DFT results

| compound | space group | system | functional | result |
|---|---|---|---|---|
| Co5Fe4Ge | C2/m | (101)-oriented surface | r2SCAN meta-GGA | surface energy σ 2.38 J/m2 |
| Ga4ScV2 | I4/mmm | (101)-oriented surface | RPBE | energy of adsorption of CO (GGA-RPBE) -1.242 eV |